transition-state theory on HSE06-D3(BJ)//r²SCAN+rVV10 run on amorphous SiO2 with 4.1 OH/nm², reaction O-H* + RuCpEt(CO)2 → O-Ru(C5H5)(CO)2* + C2H6 (RuCpEt(CO)2 = dicarbonyl(cyclopentadienyl)(ethyl)ruthenium) at a full inhibitor layer of bis(dimethylamino)dimethylsilane (bound by SiMe2(NMe2)2 + H* → SiC4H12N* + C2H7N; 2.1 per nm²), 1.45 nm² cell, gas at 10 Pa (remark: not checked against measurements; a structure isn't fully relaxed; from a constrained structure, not a true saddle; one patch of a glass that a learned potential made; the final products' energy is unknown; the slab has a lower form; with estimated vibrations) finished: log₁₀ of the net reaction rate per surface site (s⁻¹) at 150 °C, side reactions ignored = -37.9, log₁₀ of the net reaction rate per surface site (s⁻¹) at 250 °C, side reactions ignored = -30.9, log₁₀ of the net reaction rate per surface site (s⁻¹) at 350 °C, side reactions ignored = -26.1
transition-state theory on optB88-vdW//r²SCAN+rVV10 run on amorphous HfO2 with 6.7 OH/nm², tetraisopropoxohafnium adsorbed on a full inhibitor layer of bis(dimethylamino)dimethylsilane (bound by SiMe2(NMe2)2 + H* → SiC4H12N* + C2H7N; 1.7 per nm²), 1.19 nm² cell, gas at 10 Pa (remark: not checked against measurements; crowded by its periodic images; one patch of a glass that a learned potential made; with estimated vibrations) finished: base-10 logarithm of the equilibrium fractional coverage of the intact adsorbate at 250 °C, without reactions = -3.4
RPBE//r²SCAN+rVV10 run on bare TiN(100) slab, reaction C5H9O2* + H2 → tBuCOOH + H* at a full inhibitor layer of pivalic acid (bound by tBuCOOH → C5H9O2* + ½ H2; 3.9 per nm²), 1.78 nm² cell (remark: r2SCAN+rVV10 missed its lab check on layers' densities and losses; the reference surface relaxed to a lower form) finished: reaction energy to the adsorbed products, relative to the separated reactants = 1.89 eV, reaction energy from the separated reactants to the separated products = -0.03 eV, reaction energy for desorption of the gaseous product = -1.92 eV
transition-state theory on optB88-vdW//r²SCAN+rVV10 run on bare W(110), reaction C3H7O* + H2O → iPrOH + OH* at a full inhibitor layer of isopropanol (bound by iPrOH → C3H7O* + ½ H2; 4.0 per nm²), 1.48 nm² cell, gas at 10 Pa (remark: r2SCAN+rVV10 missed its lab check on layers' densities and losses; includes a rearrangement of the surface; the loss may only thin the layer; the top comes before the co-reactant splits) finished: log₁₀ of the net reaction rate per surface site (s⁻¹) at 150 °C, side reactions ignored = -1.8, log₁₀ of the net reaction rate per surface site (s⁻¹) at 250 °C, side reactions ignored = -0.2, log₁₀ of the net reaction rate per surface site (s⁻¹) at 350 °C, side reactions ignored = 0.8, log₁₀ of the net reaction rate per surface site (s⁻¹) at 450 °C, side reactions ignored = 1.3
transition-state theory on rev-vdW-DF2//r²SCAN+rVV10 run on bare copper(111), reaction [C4H9S]* + Ru(C6H6)(chd) → [C4H9S]Ru(C6H6)* + chd (Ru(C6H6)(chd) = (benzene)(1,3-cyclohexadiene)ruthenium) at a full inhibitor layer of butanethiol (bound by BuSH → C4H9S* + ½ H2; 6.1 per nm²), 1.48 nm² cell, gas at 10 Pa (remark: not checked against measurements; from a constrained structure, not a true saddle; with estimated vibrations) finished: log10 of the first-order rate constant for reaction of the adsorbed species, in s⁻¹, at 250 °C = -63.8